DFT results

| Compound | Space group | System | Theory | Remark | Electron band mass [m0] |
|---|---|---|---|---|---|
| W2Mo2SeTe7 | P3m1 | -1% biaxial strain in the (0001) plane | optB88-vdW | doubtful | 0.71 |
| ordered MoS1.5Se0.5 | - | two-dimensional crystal, +1% in-plane biaxial strain | DFT-PBE | - | 0.46 |
| VNb2TaO10 | Pm | [010] axis strained uniaxially by +2% | PBEsol+U | doubtful: the differences between the cells may be largely numerical noise or rounding | 1.55 |
| ordered Ge1.5Si1.5N4 | Cc | - | DFT-PBE | - | 0.37 |
| Sn2CaSrO6 | Fm-3m | external pressure of 5 GPa | DFT-PBE | - | 0.22 |
| Al3GaP3As | R3m | [0001] axis strained uniaxially by +1% | DFT-PBEsol | - | 0.33 |
| Cd2PI | - | sheet | DFT-PBE | - | 0.12 |
| Hf2GeSiO8 | I-4 | - | DFT-PBEsol | - | 1.22 |
| Al2O3 | R3m | [0001] axis strained uniaxially by +1.2% | DFT-PBEsol | - | 0.36 |
| AlScLa2O6 | I4/m | - | DFT-PBEsol | - | 0.67 |
| PbK2O3 | Cmcm | - | DFT-PBE | - | 0.46 |
| rock-salt RbBr | Fm-3m | at 1 GPa | revTPSS | - | 0.38 |
| ordered Ge0.25Si0.75 | Cm | [001] axis strained uniaxially by +2% | GFN1-xTB (tight binding) | doubtful: the gap is so narrow that the bands may be inverted | 0.35 |
| NaKMnF4 | I4mm | - | DFT-PBEsol | - | 0.55 |
| HfO2 | C2/m | -1.6% biaxial strain parallel to (100) | vdW-DF2 | doubtful | 2.27 |
| CsH2PO4 | P2_1/m | -0.75% biaxial strain parallel to (001) | revPBE+D3(BJ) | - | 0.48 |